First-principles data

Sc2ZrPdCu2Al3 [Amm2] by r²SCAN -> states at the Fermi level 0.68 per eV per atom
YInTeS [R3m] by r²SCAN+rVV10 shifted to the HSE06 gap -> refractive index at 589 nm (across c) 3.35, refractive index at 589 nm (along c) 3.84
tetragonal Fe2CuAl [No. 139] by r²SCAN -> formation energy -0.1 eV/atom
monoclinic CuZrI6 [No. 5] by r²SCAN+U+rVV10 -> largest spin moment within a sphere 0.28 μB